| formula | case | method | remark | result |
|---|---|---|---|---|
| single Pd atom on free-standing graphene with a divacancy co-doped by N and O alternating over its 4 rim sites | - | RPBE on r²SCAN+rVV10 geometries | not checked against measurements; may not be converged; a trap on the path costs more to leave; leaving the opening costs more | activation energy for penetration of the sheet from the site where it lands 0.37 eV |
| hydroxylated monoclinic HfO₂(1̄11) surface with 2.3 terminal and 2.3 bridging OH groups per nm² | reaction aniline → NHPh* + H* (by N-H scission), 1.31 nm² surface unit cell, gas-phase pressure of 10 Pa | transition-state theory on ωB97M-V//r²SCAN+rVV10 | r2SCAN+rVV10 missed its lab check on sticking probabilities; the adsorbed and transition states count from slightly different forms of the surface; the product can fall back, so it assumes a further step that takes 1 s; the reference surface relaxed to a lower form; the surface rearranged as it relaxed; with estimated vibrations | log10 of the net rate per site in s⁻¹ at 150 °C, ignoring competing reactions -9.4; log10 of the net rate per site in s⁻¹ at 250 °C, ignoring competing reactions -7.5; log10 of the net rate per site in s⁻¹ at 350 °C, ignoring competing reactions -6.5; log10 of the net rate per site in s⁻¹ at 450 °C, ignoring competing reactions -7.1 |
| amorphous Si₃N₄ slab with NH₂ and NH densities of 4.3 and 4.3 nm⁻² bearing the N-MoF₅* species left when MoF₆ reacts with N-H* and gives off HF | reaction MoF5* + H2 → MoHF4* + HF, lateral cell area: 1.16 nm² | HSE06-D3(BJ)//r²SCAN+rVV10 with a CCSD(T) cluster correction | not checked against measurements; its edge-sharing tetrahedra may be unusually reactive; one patch of a glass that a learned potential made; the precursor's own reaction is doubtful; the saddle may be that of another motion; the slab has a lower form | apparent barrier (transition state vs. separated reactants) 1.05 eV |
| the gas-phase ion-pair formation e⁻ + Pt(O2CH) → Pt⁺ + O2CH⁻ + e⁻ | - | B2GP-PLYP-D3(BJ)//ωB97X-D3(BJ) | not checked against measurements; includes a large, rough spin-orbit shift | reaction threshold energy from thermochemistry at 0 K 8.45 eV |
| the reaction Ta(CH3)3Cl2* + AlH(CH3)2* → Ta(CH3)3Cl* + AlH(CH3)2Cl* on Al-terminated Al3Ta(110) | - | RPBE//rev-vdW-DF2 | an adsorbed state has a lower form, perhaps behind a barrier; DFT didn't follow the whole path | transition-state energy relative to the separately adsorbed reactants 1.04 eV |
| argutite (GeO₂) | point defect V_Ge, charge 0, spin 1, about Cs symmetry, nucleus: Ge with 6 O at 1.78 to 2.13 Å, 2.83 Å from the atom with the most spin | DD-PBE0 on HSE06 geometries | a lower, rearranged state exists; the state is in doubt; the ground state is unsure | integrated spin magnetization in the atom's Voronoi volume 0.011 electrons |
| C-doped Σ5 (210)[001] symmetric tilt grain boundary in fcc Cu | solute concentration per unit boundary area: 1.17 nm⁻² | PBEsol | the same calculation in r2SCAN missed its lab check | segregation energy at the most stable site, relative to the most stable site in bulk Cu (negative = bound) -0.87 eV |
| Mg_Al + O_N complex at the (213̄0)-plane 180° domain wall in wurtzite AlN | IDB* model, kink interval 2½ cells, step mechanism: kink motion, charge: 0, sites: (0.333, 0.667, 0) and (0.333, 0.667, -0.5) in nonpolar parent cell coordinates, wall area per defect: 82 Å² | r²SCAN+rVV10 | - | distance from O to its nearest bonded neighbor in the preferred domain 1.90 Å; AIM charge of O (Bader partitioning) in the domain of lowest energy -1.79 e |
| reaction SiH₃SiHSiH₃* → SiH₃SiH* + SiH₃* on Si-terminated MnP-type RhSi(011) (axes b < a < c) | - | harmonic transition-state theory on optB88-vdW//rev-vdW-DF2 | the same calculation in rev-vdW-DF2 missed its lab check on barriers | log10 of the reverse rate coefficient in s⁻¹ per surface site at 300 °C, for unit coverages of the reacting species 3.7 |
| aqueous cleavage of the Sn-O bond of Sn(OH)3-OZn(OH)(H2O)2 (a cluster model of an oxide of In, Ga, Zn or Sn, such as IGZO or ITO) by HF with H3O⁺ | 3 extra explicit H2O, [preassociated etchant] = 1 M, via initial coordination of the entering group to the metal | ωB97M-V/SMD//B3LYP-D4 | this method missed its lab check; the metal has fewer neighbors than in many solids, so may react far more easily than its film; the metal may hold too few waters; ωB97M-V's barriers on metals are below measured ones; forms with a further bridge, which can be much lower, were left out | electronic part (gas phase) of the Gibbs activation barrier at 25 °C 90.8 kJ mol⁻¹; solvation part of ΔG_act (continuum model, T = 25 °C) -46.0 kJ mol⁻¹; vibrational zero-point term in the activation Gibbs energy at T = 25 °C -9.4 kJ mol⁻¹; thermal enthalpy term in the activation free energy at 25 °C -4.4 kJ mol⁻¹; activation entropy term −TΔS‡ at 25 °C 9.2 kJ mol⁻¹ |
| elementary step IrF₂* + H* → IrF* + HF* on Ir(211) | - | RPBE//rev-vdW-DF2 | - | transition-state energy relative to the separately adsorbed reactants 0.64 eV |
| pristine α-Al₂O₃(0001) | S atom (bonded to H and C, and to Al of the surface) of intact adsorbed EtSH, surface coverage 0.73 nm⁻² | PBEsol ΔSCF on r²SCAN+rVV10 geometries | its lab check passed, but had no case like this | E_B(S 2p3/2) (adsorbate-free surface E_vac = 0, calibrated to one experimental line) 169.87 eV |
| a-MoO₃ with 4.1 OH/nm² (Mo native oxide model) | reaction O-H* + MoF6 → O-MoF5* + HF, lateral cell area: 1.46 nm² | ωB97M-V//r²SCAN+rVV10 | not checked against measurements; one patch of a glass that a learned potential made | reaction energy between isolated reactants and isolated products -0.15 eV |
| Σ9 (114)[1-10] symmetric tilt grain boundary in CsCl-type IrAl | - | r2SCAN | not checked against measurements | specific grain boundary energy 1.361 J/m²; area-normalised excess volume 0.48 Å |
| Cl on S's site beside Cl on S's site in the same plane in free-standing monolayer 2H-WS2 | - | HSE06 | such sites, shapes and spins missed their lab check | N_↑ − N_↓ (q = +2) 0.0 μ_B; N_↑ − N_↓ (q = +1) 1 μ_B; N_↑ − N_↓ (q = -1) 1 μ_B |
| isolated system of one neutral zinc atom and one neutral rhenium atom | lowest-lying state found, measured from the free-atom dissociation limit | scalar-relativistic Hartree-Fock | not checked against measurements | potential energy of interaction with the atoms 0.8 Å apart 443.1 eV; potential energy of interaction with the atoms 0.9 Å apart 267.0 eV |
| a single Cu adatom on α-cristobalite SiO2(101) with 4.9 F per nm² | unreacted with the surface | r²SCAN+rVV10 | this method missed its lab check | atomic binding energy to the surface, referenced to the atom in vacuum (positive if bound) 0.23 eV |
| clean (110) surface of RuAl | C atom (in CO; bonded to O, and to 2 Ru of the surface) of reacted tricarbonyl(2,3-dimethylbutadiene)ruthenium (split into C8H10O2Ru (on Al and Ru) and CO (on Ru)), surface coverage 1.00 nm⁻² | RPBE ΔSCF on r²SCAN+rVV10 geometries | its lab check passed, but had no case like this; other products may be lower | binding energy of the C 1s photoemission line (zero at the Fermi level, calibrated using one measured line) 285.37 eV |
| amorphous In-Zn mixed oxide with a molar In-to-Zn ratio of 1:1 | O atom (bonded to 2 In and 2 Zn at 1.96 to 2.23 Å), quenched, defect-free, sample ID 3 | LAK on r²SCAN geometries | such values missed their lab check; a learned potential made the glass | ¹⁷O quadrupolar coupling constant C_Q 1.83 MHz |
| gas-phase dissociative electron attachment e⁻ + BMe2Et → BMe2⁻ + C2H5 | - | B2GP-PLYP-D3(BJ)//ωB97X-D3(BJ) | not checked against measurements | reaction threshold energy from thermochemistry at 0 K 4.20 eV |
| SiOₓ glass (x = 1.5, simulated as Si₄₄O₆₆) | reaction Si-Si + HF → Si-F + H-Si of one molecule with one Si-Si bond, at one 2.32 Å bond picked as typical, with the attacked Si bonded to 3 O and 1 Si, and the leaving Si to 2 O and 2 Si at angles of 97°, 109° and 130° to the bond, with the molecule beside it, before it reacts | r²SCAN+rVV10 | the glass is a bond-switching model | distance of the leaving Si from the Si under attack 2.33 Å; r(Si_attacked–F_molecule) 3.08 Å; distance d(F–H) between the molecule's F and the H being transferred 1.00 Å; Si···H distance (leaving atom to transferred atom) 3.51 Å |
| amorphous form of In₂O₃ | In atom (bonded to 4 O and 1 H; to 5 O without the defect; 2.03 Å from the defect) at interstitial H (charge -1; as H on metal; nearest metals In at 2.0 Å, In at 2.0 Å, In at 2.6 Å, In at 2.8 Å and In at 3.4 Å) | HSE06 on r²SCAN geometries | such values missed their lab check, which had only other elements; a learned potential made the glass; usually not the lowest form at this charge | ¹¹⁵In NQCC (C_Q) 213 MHz |
| w-Al₀.₈₃Sc₀.₁₇N:Ga with Ga at 16.7% of cation sites | cell and ions relaxed to zero stress, single Al₃₂Sc₈Ga₈N₄₈ SQS cell | r²SCAN+rVV10 | - | volume per cation 22.22 Å3; ratio of lattice constants c/a 1.583; mean u parameter 0.3849 |
| Rh(111) with a 1 ML pseudomorphic Co cap | - | RPBE | the added element's arrangement is assumed | WF 4.5 eV |